{"compound": "WC-type TaN", "system": "dilute substitutional Nb on the Ta site", "method": "r2SCAN", "remark": "with a chemical potential of -1.59 eV for the replaced atom", "heat of solution from its element [eV]": -1.60}
{"compound": "BaSrRhIn", "space_group": "R3m", "method": "r2SCAN+rVV10", "layer thickness between outermost nuclei [Å]": 4.07, "layer strain when freed [%]": 1.0, "layer spacing in the crystal [Å]": 8.33, "shortest contact between layers [Å]": 4.86}